Calculated properties

HSE03 run on orthorhombic CaPbZrTiO6 (Pmm2) finished: computed band gap Eg = 3.40 eV